First-principles data

According to DFT (r2SCAN), Al-substituted polar orthorhombic HfO2 with Al on 12.5% of cation sites and 3.12% of the O sites vacant to compensate it (ε_xx = ε_yy = 0% referred to the polar phase's (111) plane, this phase's own lowest-energy orientation, one SQS realization, Hf28Al4O62) (remark: not checked against measurements) has a shortest cell edge in the pseudocubic setting of 4.974 Å, an intermediate pseudocubic lattice parameter of 5.041 Å and a maximum pseudocubic lattice parameter of 5.272 Å.
At the B2GP-PLYP-D3(BJ)//ωB97X-D3(BJ) level, the gas-phase dissociation Mo(vtms)(CO)4 → Mo(CO)4 + SiMe3(vinyl) (vtms: vinyltrimethylsilane) (remark: not checked against measurements; a structure keeps a stray imaginary mode) shows an energy required to break the bond at T = 0 K of 1.80 eV.
At the B3LYP-D4/C-PCM with no outer waters level, [Ce(C2H3O3)(H2O)7]²⁺ in aqueous solution (dodecahedral, doublet, ligand bound by 1 carboxyl O, protonated at alcohol O; ligand, in any protonation state: glycolate) shows a d(O–H) of the most positively charged hydrogen of 0.971 Å, a zero-point energy of 582.9 kJ/mol and a CN_Ce of 8.
At the DFT (PBEsol) level, a single In adatom on α-cristobalite SiO2(101) with 2.4 OSiMe3 and 2.4 OH per nm² (unreacted with the surface) (remark: the same calculation in r2SCAN+rVV10 missed its lab check; an atom lies within the surface) shows an E_b = E_slab + E_atom − E_slab+atom of 0.52 eV.